Q: What does HSE06-D3(BJ)//r²SCAN+rVV10 give for the etch step (*Ge)2GeCl2 + Cl(g) → (*Ge)GeCl3 + *Ge• (Cl• breaking the Ge-Ge back bond; once the site has reacted with 1 Cl2) on germanium (100)-(2×1) with a single chlorine on each dimer atom (1.28 nm² cell) (remark: not checked against measurements; includes the strain of a crowded layer; the path was followed in a higher electronic state; without the halogen atom's spin-orbit coupling)?
A: The reaction energy (from the separated reactants to the product) is -2.21 eV.

Q: What does HISS give for N_O in amorphous In-Ga-Zn-O (In:Ga:Zn = 5:1:6) (at an O site originally bonded to Zn at 1.94 Å, Zn at 1.97 Å, Zn at 2.03 Å, In at 2.10 Å) (remark: a learned potential made the glass; not checked against measurements, and a related check on crystals missed; a single hole may be bound too weakly; one site in one model)?
A: The transition level below conduction band (+1/0) is 0.93 eV, the transition level below conduction band (0/-1) is 0.82 eV, the transition level above valence band (+1/0) is 2.09 eV and the transition level above valence band (0/-1) is 2.20 eV.